Simulation summary

| formula | system | theory | remark | result |
|---|---|---|---|---|
| Ru–hfac bond cleavage on Ru(0001) (Ru(hfac)(CO)* → Ru(CO)* + hfac*) | hfac: hexafluoroacetylacetonate | harmonic transition-state theory on rev-vdW-DF2 | this method missed its lab check on barriers; the saddle has no imaginary mode on a rigid slab | log10 of the forward rate constant in s⁻¹ at 200 °C 5.4; log10 of the forward rate constant in s⁻¹ at 300 °C 6.7; log10 of the forward rate constant in s⁻¹ at 400 °C 7.6; common logarithm of the rate constant of the back reaction in s⁻¹ per site, at 300 °C and unit coverages 7.9 |
| gaseous AsOI | name: iodooxoarsenic | binary-encounter-Bethe (BEB) theory on Hartree-Fock orbitals with an ωB97M-V threshold | not checked against measurements | total electron-impact ionization cross section at 10 eV 0.0137 Å²; total electron-impact ionization cross section at 12 eV 0.779 Å²; total electron-impact ionization cross section at 15 eV 2.24 Å²; total electron-impact ionization cross section at 20 eV 4.57 Å²; total electron-impact ionization cross section at 30 eV 7.43 Å²; total electron-impact ionization cross section at 50 eV 9.39 Å² |
| the reaction COH* → CO* + H* on Rh(211) | - | optB88-vdW//rev-vdW-DF2 | the same calculation in rev-vdW-DF2 missed its lab check | barrier height from the adsorbed reactant to the transition state 0.30 eV |
| amorphous multicomponent oxide with In, Ga and Zn cations in a mole ratio of 3:1:1 | In atom (bonded to 5 O; 2.57 Å from the defect) at an O vacancy holding one H (charge -1; as H on metal; the missing O was bonded to 3 In and 1 Ga; nearest metals Ga at 1.7 Å, In at 2.4 Å, In at 2.6 Å, In at 2.9 Å and In at 3.4 Å) | LAK on r2SCAN geometries | such values missed their lab check, which had only other elements; a learned potential made the glass; it may ionize in a larger cell; metals trap two of the electrons, and in HSE06 such forms are almost never as stable as charge +1; includes a lasting rearrangement of the glass | ¹¹⁵In NQCC (C_Q) 233 MHz |